At the RPBE level, the Mo monomer on W(110) with a quarter of the first-layer atoms replaced by Ti (remark: the same calculation in r2SCAN+rVV10 missed its lab check on metal adatoms; the added element's arrangement is assumed) shows an adatom binding energy relative to the free atom (negative = bound) of -5.077 eV.